Crystal	Symmetry	Case	Method	Remark	Result	experimental value
AuAg4In	P3m1, #156	(11-20) face, film thickness 7.4 Å	PBEsol	-	DOS within ~0.2 eV of EF 0.325 states/eV per atom	-
Ge2C	I-4m2, #119	-	HSE06	doubtful	calculated electronic band gap 0.48 eV	-
TaNb5	F-43m, #216	-	r²SCAN+SOC	-	DOS within ~0.4 eV of EF 0.942 states/eV per atom; enthalpy of mixing ΔH_mix with respect to pure Fd-3m niobium and Fd-3m tantalum -16.04 meV per atom	-
ScGeTe3	-	Se_Te (next to 3 Ge and 3 Sc) in a sheet, 1-in-12 replacement	HSE06	-	substitution energy -0.61 eV	-
Cd4SnGe3As8	C2	-	r2SCAN	-	average distance between Sn and its 4 nearest neighbours 2.605 Å; average distance between Ge and its 4 nearest neighbours 2.455 Å	-
ZrS	I41md	-	mTASK	-	onset energy of strong light absorption (abs. coeff. 10/μm) 0.967 eV; optical reflectivity at a wavelength of 589 nm 49.09 %; refractive index n (λ = 589 nm) 3.288; Im(ñ) at 589 nm 2.728; refractive index n (λ = 193 nm) 2.358; Im(ñ) at 193 nm 1.773	-
HfTi2PtAu2Al3	Amm2, #38	-	PBEsol	-	DOS within ~0.4 eV of EF 0.562 states/eV per atom	-
Ti2NbMo3N6	R3, #146	C_N (site 1 of 2), 1-in-24 replacement	PBEsol	-	substitution energy 1.58 eV	-
PdCrO4	I41md	(110) surface, 8.9 Å film	LDA	-	total magnetic moment per atom 0.15 Bohr magnetons per atom	-
Nb4NiAs	P4/mcc, #124	-	LDA	-	DOS within ~0.4 eV of EF 0.890 states/eV per atom	-
LiScTi2O6	R3, #146	Hf_Ti (6-fold site), 1-in-8 replacement	HSE06	-	lattice parameter a 5.150 Å; c-axis lattice parameter 13.81 Å; mean dopant-site bond length (CN = 6) 2.074 Å; ΔV_atom/V_atom 2.063 %	-
KMnCl3 (potassium manganese chloride)	I4/mcm, #140	S_Cl (2-fold site), 1-in-24 replacement	HSE06	-	calculated widest band gap in the vicinity of the Fermi level 2.787 eV; calculated HOMO-LUMO energy gap ΔEHL 1.205 eV; net spin magnetic moment per cell 1 μ_B; largest local magnetic moment (spin contribution) 4.598 μ_B	-
MnGaGe	I4/mmm, #139	Mn_i[0], 30-atom simulation cell, with respect to the elemental phases	PBEsol	-	formation enthalpy 0.79 eV	-
Ac2SiBr2	-	sheet	r2SCAN	-	electron affinity χ 3.99 eV	-
Sc2FeAu	P4/mmm, #123	V_Sc[0], 32-atom supercell	rev-vdW-DF2	-	DOS within ~0.4 eV of EF 0.686 states/eV per atom	-
HfTiVSi2Ge	Pmmn	-	HSE06	-	DOS within ~0.4 eV of EF 0.452 states/eV per atom; highest Gamma-point phonon wavenumber of the calculated cell 385.5 cm⁻¹	-
Ga4P3As	Pm, #6	-	HSE06	-	calculated widest band gap in the vicinity of the Fermi level 2.131 eV; calculated HOMO-LUMO energy gap ΔEHL 2.131 eV	GaP0.75As0.25 (alloy, F-43m): band gap 2.12 eV (300 K, indirect, single-crystal epitaxial film, optical measurement)
Cu2ZnSnO4	Pmm2, #25	-	rVV10	doubtful: the cells may be in different spin or electronic states, so their differences needn't come from the stated change	DOS within ~0.4 eV of EF 0.309 states/eV per atom; degree of spin polarisation around EF -0.31 %	-
LaPdGaAl2	Imm2, #44	(100) face, film thickness 8.6 Å	LDA	-	work function φ 4.05 eV	-
IrBiS	Pca21, #29	(100) face, film thickness 12.3 Å	r2SCAN	-	calculated direct gap Eg,dir 0.338 eV	-
Se (selenium)	P212121, #19	Se_i[0], 32-atom simulation cell, with respect to the elemental phases	r²SCAN+D3(BJ)	-	formation enthalpy 0.21 eV	-
SnGe6	Imm2	As substituting for Ge (site 2 of 7), 1 in 24	LDA	doubtful: it includes the strain energy of another functional's geometry	substitution energy 0.52 eV	-
La6ZnIn5	Cmmm	(010) surface, 16.4 Å film	PBEsol	doubtful: the cells may differ in a second way, such as a distortion that only some of them made, so their differences needn't come from the stated change	work function φ 3.07 eV	-
BaMnP2S8	P-3, #147	(11-20) face, film thickness 8.7 Å	r²SCAN+rVV10	doubtful: the cell isn't fully relaxed	electron affinity χ 5.88 eV	-